* [As(C<sub>2</sub>H<sub>4</sub>NO<sub>2</sub>)(OH)<sub>3</sub>]⁻ anion in water, seesaw, singlet, ligand bound by 1 amine N; ligand, in any protonation state: glycinate: ωB97M-V/SMD//B3LYP-D4 with no outer waters intrinsic atomic orbital charge on As 1.31 e, intrinsic atomic orbital charge on the glycinate ligand -0.80 e, mean intrinsic atomic orbital charge per hydroxide ligand -0.50 e, intrinsic atomic orbital charge on the most positive H 0.395 e